First-principles data

When tetragonal (P42/nmc) HfO2 with Ce on 6.25% of the cation sites (clamped to the polar phase's (111) plane at -3% biaxial strain, in its own lowest orientation, one quasi-random Hf30Ce2O64 cell) is calculated with DFT (LDA) (remark: not checked against measurements; the tetragonal cell is distorted, and is tetragonal only on average), the shortest pseudocubic lattice parameter is 5.089 Å, the pseudocubic lattice parameter bpc, with apc ≤ bpc ≤ cpc is 5.096 Å and the largest pseudocubic lattice parameter is 5.208 Å.

We ran DFT-r2SCAN on monoclinic (P21/c) ZrO2 with Sr on 3.12% of the cation sites and compensating vacancies on 1.56% of the O sites (clamped to the polar phase's (001) plane at +3% biaxial strain, in its own lowest orientation, one quasi-random Zr31SrO63 cell) (remark: not checked against measurements) and found that its shortest pseudocubic lattice parameter is 5.142 Å, its pseudocubic lattice parameter bpc, with apc ≤ bpc ≤ cpc is 5.230 Å and its largest pseudocubic lattice parameter is 5.456 Å.

When the P42/nmc tetragonal modification of ZrO2 (εxx = εyy = +3% referred to the polar phase's (101) plane, this phase's own lowest-energy orientation) is calculated with r2SCAN+rVV10 (remark: not checked against measurements; the tetragonal cell is distorted, and is tetragonal only on average), the shortest pseudocubic lattice parameter is 5.078 Å, the pseudocubic lattice parameter bpc, with apc ≤ bpc ≤ cpc is 5.213 Å and the largest pseudocubic lattice parameter is 5.228 Å.

We ran r2SCAN+rVV10 on monoclinic (P21/c) Hf0.5Zr0.5O2 with Be on 3.12% of the cation sites and compensating vacancies on 1.56% of the O sites (clamped to the polar phase's (001) plane at 0% biaxial strain, in its own lowest orientation, one quasi-random Zr16Hf15BeO63 cell) (remark: not checked against measurements) and found that its shortest pseudocubic lattice parameter is 5.038 Å, its pseudocubic lattice parameter bpc, with apc ≤ bpc ≤ cpc is 5.244 Å and its largest pseudocubic lattice parameter is 5.266 Å.

We ran r2SCAN+rVV10 on tetragonal (P42/nmc) HfO2 with Tm on 12.5% of the cation sites and compensating vacancies on 3.12% of the O sites (stress-free, one quasi-random Hf28Tm4O62 cell) (remark: not checked against measurements; the tetragonal cell is distorted, and is tetragonal only on average; the atoms moved further after the cell was relaxed, which leaves some stress; nearer to cubic than to tetragonal) and found that its shortest pseudocubic lattice parameter is 5.096 Å, its pseudocubic lattice parameter bpc, with apc ≤ bpc ≤ cpc is 5.104 Å and its largest pseudocubic lattice parameter is 5.115 Å.

When Hf0.5Zr0.5O2 + 6.25 at.% Ti (cation basis), orthorhombic Pbca, antipolar (epitaxially strained to the (111) plane of the polar phase at +2% biaxial strain, in its own lowest-energy orientation, single Hf15Zr15Ti2O64 SQS) is calculated with DFT-PBEsol (remark: not checked against measurements), the shortest pseudocubic lattice parameter is 5.039 Å, the pseudocubic lattice parameter bpc, with apc ≤ bpc ≤ cpc is 5.082 Å and the largest pseudocubic lattice parameter is 5.266 Å.

When germanium-doped tetragonal Hf0.5Zr0.5O2 (P42/nmc) with 3.12% of cation sites taken by Ge and 1.56% of O sites empty without charge compensation (relaxed lattice parameters and positions (zero stress), one Zr16Hf15GeO63 SQS, no configurational averaging) is calculated with r2SCAN+rVV10 (remark: not checked against measurements; the tetragonal cell is distorted, and is tetragonal only on average), the shortest pseudocubic lattice parameter is 5.072 Å, the pseudocubic lattice parameter bpc, with apc ≤ bpc ≤ cpc is 5.076 Å and the largest pseudocubic lattice parameter is 5.191 Å.

When Ge-alloyed polar Pca2₁ Hf0.5Zr0.5O2 with Ge on 6.25% of cation sites (epitaxially strained to the (001) plane of the polar phase at +2% biaxial strain, in its own lowest-energy orientation, single Hf15Zr15Ge2O64 SQS) is calculated with DFT-r2SCAN (remark: not checked against measurements), the shortest pseudocubic lattice parameter is 4.984 Å, the pseudocubic lattice parameter bpc, with apc ≤ bpc ≤ cpc is 5.129 Å and the largest pseudocubic lattice parameter is 5.408 Å.

When monoclinic (P21/c) ZrO2 with Ba on 6.25% of the cation sites and compensating vacancies on 3.12% of the O sites (clamped to the polar phase's (001) plane at 0% biaxial strain, in its own lowest orientation, one quasi-random Zr30Ba2O62 cell) is calculated with DFT-PBEsol (remark: not checked against measurements), the shortest pseudocubic lattice parameter is 5.049 Å, the pseudocubic lattice parameter bpc, with apc ≤ bpc ≤ cpc is 5.299 Å and the largest pseudocubic lattice parameter is 5.302 Å.

We ran DFT-r2SCAN on the polar o-phase of Hf0.5Zr0.5O2 (Pca2₁) (epitaxially strained to the (111) plane of the polar phase at 0% biaxial strain, in its own lowest-energy orientation, single Hf16Zr16O64 SQS) (remark: not checked against measurements) and found that its shortest pseudocubic lattice parameter is 5.052 Å, its pseudocubic lattice parameter bpc, with apc ≤ bpc ≤ cpc is 5.078 Å and its largest pseudocubic lattice parameter is 5.265 Å.

We ran DFT (LDA) on HfO2:Nd (12.5 cat%) in the monoclinic P21/c phase with compensating V_O on 3.12% of sites (relaxed lattice parameters and positions (zero stress), one Hf28Nd4O62 SQS, no configurational averaging) (remark: not checked against measurements) and found that its shortest pseudocubic lattice parameter is 5.118 Å, its pseudocubic lattice parameter bpc, with apc ≤ bpc ≤ cpc is 5.181 Å and its largest pseudocubic lattice parameter is 5.261 Å.

We ran DFT-r2SCAN on ZrO2 + 6.25 at.% Ge (cation basis), orthorhombic Pbca, antipolar (epitaxially strained to the (001) plane of the polar phase at -2% biaxial strain, in its own lowest-energy orientation, single Zr30Ge2O64 SQS) (remark: not checked against measurements) and found that its shortest pseudocubic lattice parameter is 4.952 Å, its pseudocubic lattice parameter bpc, with apc ≤ bpc ≤ cpc is 5.123 Å and its largest pseudocubic lattice parameter is 5.212 Å.

When the tetragonal polymorph of HfO2 (P42/nmc) with silicon replacing 6.25% of the host cations (epitaxially strained to the (001) plane of the polar phase at -2% biaxial strain, in its own lowest-energy orientation, single Hf30Si2O64 SQS) is calculated with DFT-PBEsol (remark: not checked against measurements; the tetragonal cell is distorted, and is tetragonal only on average), the shortest pseudocubic lattice parameter is 4.888 Å, the pseudocubic lattice parameter bpc, with apc ≤ bpc ≤ cpc is 5.159 Å and the largest pseudocubic lattice parameter is 5.233 Å.

When t-phase (P42/nmc) HfO2 with Al dopants on 6.25% of cation sites and both compensating (1.56%) and uncompensated (3.12%) vacancies on the O sublattice (relaxed lattice parameters and positions (zero stress), one Hf30Al2O61 SQS, no configurational averaging) is calculated with DFT (LDA) (remark: not checked against measurements; the tetragonal cell is distorted, and is tetragonal only on average), the shortest pseudocubic lattice parameter is 4.994 Å, the pseudocubic lattice parameter bpc, with apc ≤ bpc ≤ cpc is 4.998 Å and the largest pseudocubic lattice parameter is 5.084 Å.

We ran DFT-r2SCAN on tetragonal (P42/nmc) Hf0.5Zr0.5O2 with Ga on 12.5% of the cation sites and compensating vacancies on 3.12% of the O sites (clamped to the polar phase's (001) plane at -2% biaxial strain, in its own lowest orientation, one quasi-random Hf14Zr14Ga4O62 cell) (remark: not checked against measurements; the tetragonal cell is distorted, and is tetragonal only on average) and found that its shortest pseudocubic lattice parameter is 4.926 Å, its pseudocubic lattice parameter bpc, with apc ≤ bpc ≤ cpc is 5.126 Å and its largest pseudocubic lattice parameter is 5.166 Å.

When ZrO2:In (12.5 cat%) in the monoclinic P21/c phase with compensating V_O on 3.12% of sites (relaxed lattice parameters and positions (zero stress), one Zr28In4O62 SQS, no configurational averaging) is calculated with DFT-PBEsol (remark: not checked against measurements), the shortest pseudocubic lattice parameter is 5.162 Å, the pseudocubic lattice parameter bpc, with apc ≤ bpc ≤ cpc is 5.196 Å and the largest pseudocubic lattice parameter is 5.325 Å.

When non-polar orthorhombic (Pbcn) HfO2 with uncompensated vacancies on 6.25% of the O sites (σ = 0, Hf32O60 supercell) is calculated with r2SCAN+rVV10 (remark: not checked against measurements), the shortest pseudocubic lattice parameter is 4.942 Å, the pseudocubic lattice parameter bpc, with apc ≤ bpc ≤ cpc is 5.152 Å and the largest pseudocubic lattice parameter is 5.609 Å.

We ran DFT (LDA) on Al/W co-doped tetragonal Hf0.5Zr0.5O2 (P42/nmc) with 12.5% Al and 6.25% W on the cation sites (relaxed lattice parameters and positions (zero stress), one Hf13Zr13Al4W2O64 SQS, no configurational averaging) (remark: not checked against measurements; the tetragonal cell is distorted, and is tetragonal only on average) and found that its shortest pseudocubic lattice parameter is 4.982 Å, its pseudocubic lattice parameter bpc, with apc ≤ bpc ≤ cpc is 4.992 Å and its largest pseudocubic lattice parameter is 5.141 Å.

We ran r2SCAN+rVV10 on HfO2:Be (3.12 cat%) in the monoclinic P21/c phase with compensating V_O on 1.56% of sites (epitaxially strained to the (111) plane of the polar phase at 0% biaxial strain, in its own lowest-energy orientation, single Hf31BeO63 SQS) (remark: not checked against measurements; the monoclinic phase is strongly distorted) and found that its shortest pseudocubic lattice parameter is 5.051 Å, its pseudocubic lattice parameter bpc, with apc ≤ bpc ≤ cpc is 5.148 Å and its largest pseudocubic lattice parameter is 5.373 Å.

We ran r2SCAN+rVV10 on tetragonal (P42/nmc) ZrO2 with Si on 6.25% of the cation sites and Ti on 6.25% of the cation sites (stress-free, one quasi-random Zr28Si2Ti2O64 cell) (remark: not checked against measurements; the tetragonal cell is distorted, and is tetragonal only on average) and found that its shortest pseudocubic lattice parameter is 5.034 Å, its pseudocubic lattice parameter bpc, with apc ≤ bpc ≤ cpc is 5.049 Å and its largest pseudocubic lattice parameter is 5.236 Å.

When tetragonal (P42/nmc) HfO2 with Gd on 6.25% of the cation sites and Ta on 6.25% of the cation sites (stress-free, one quasi-random Hf28Gd2Ta2O64 cell) is calculated with DFT-r2SCAN (remark: not checked against measurements; the tetragonal cell is distorted, and is tetragonal only on average), the shortest pseudocubic lattice parameter is 5.087 Å, the pseudocubic lattice parameter bpc, with apc ≤ bpc ≤ cpc is 5.090 Å and the largest pseudocubic lattice parameter is 5.222 Å.

When monoclinic (P21/c) Hf0.5Zr0.5O2 with Ca on 3.12% of the cation sites and compensating vacancies on 1.56% of the O sites (clamped to the polar phase's (001) plane at -2% biaxial strain, in its own lowest orientation, one quasi-random Zr16Hf15CaO63 cell) is calculated with DFT-r2SCAN (remark: not checked against measurements), the shortest pseudocubic lattice parameter is 4.954 Å, the pseudocubic lattice parameter bpc, with apc ≤ bpc ≤ cpc is 5.164 Å and the largest pseudocubic lattice parameter is 5.393 Å.

We ran DFT-PBEsol on Al-doped antipolar orthorhombic Pbca Hf0.5Zr0.5O2 with 6.25% Al on the cation sites and 1.56% charge-compensating O vacancies on the O sites (epitaxially strained to the (111) plane of the polar phase at -2% biaxial strain, in its own lowest-energy orientation, single Hf15Zr15Al2O63 SQS) (remark: not checked against measurements) and found that its shortest pseudocubic lattice parameter is 4.950 Å, its pseudocubic lattice parameter bpc, with apc ≤ bpc ≤ cpc is 5.019 Å and its largest pseudocubic lattice parameter is 5.174 Å.

When monoclinic (P21/c) HfO2 with Sr on 3.12% of the cation sites and compensating vacancies on 1.56% of the O sites (clamped to the polar phase's (001) plane at -2% biaxial strain, in its own lowest orientation, one quasi-random Hf31SrO63 cell) is calculated with DFT-r2SCAN (remark: not checked against measurements), the shortest pseudocubic lattice parameter is 4.935 Å, the pseudocubic lattice parameter bpc, with apc ≤ bpc ≤ cpc is 5.154 Å and the largest pseudocubic lattice parameter is 5.372 Å.